Simulation summary

PBE predicts that a (001) slab of sellaite (MgF2) (film thickness 6.2 Å) has a mean nearest-neighbour distance of 1.913 Å, a slab thickness d between the centres of the outermost atoms of 4.756 Å and a shortest interatomic distance of 1.891 Å.

HSE06 predicts that the (110) surface of rock-salt PbSe (Fm-3m) (13.2 Å film) has a calculated Eg of 1.51 eV. As measured, bulk PbSe (cubic, Fm-3m) has a band gap of 0.28 eV (direct).

PBE+SOC gives a (0001) slab of dhcp Ag (film thickness 7.0 Å) (remark: doubtful) a N(E) within ~0.2 eV of EF of 0.306 states/eV per atom.

r²SCAN gives a neutral vacant Al site in orthorhombic GaAlNP (Pmm2) (relative to the pure elements, supercell of 32 atoms) an E_form of 4.17 eV.

PBEsol predicts that a (11-20) slab of trigonal ZnPbNP (P3m1) (film thickness 3.8 Å) has a mean nearest-neighbour distance of 2.063 Å, a slab thickness d between the centres of the outermost atoms of 2.880 Å and a shortest interatomic distance of 1.925 Å.

PBEsol gives MnCoSi (Pnma) a calculated Eg of 0.00 eV.

PBEsol predicts that a (11-20) slab of rhombohedral K4PtPd (R-3m) (film thickness 10.7 Å) has a calculated Eg of 0.91 eV.

PBE gives a (110) slab of orthorhombic TiVSi4 (F222) (film thickness 4.0 Å) a N(E) within ~0.2 eV of EF of 0.677 states/eV per atom.

PBEsol gives Ge replacing Al (site 1 of 2) in orthorhombic Nb3Mo3Al2 (Pmm2) (25% Ge doping) (remark: doubtful) a N(E) within ~0.4 eV of EF of 0.710 states/eV per atom.

LDA gives monoclinic CsGeBr2Cl (Cm) (remark: doubtful) a formation energy of -1.56 eV per atom.

PBEsol predicts that tetragonal RbFe2Bi2 (I4/mmm) has a cell parameter a of 3.556 Å, a lattice constant c of 19.27 Å, a D_calc of 8.384 g/cm^3, a mean nearest-neighbour distance of 2.799 Å and a shortest interatomic distance of 2.514 Å.

SevenNet-l3i5 (machine-learned potential) gives orthorhombic PdNiGeSi (Pmn21) (remark: without LO-TO splitting) a highest optical phonon frequency at Γ of 364 cm^-1.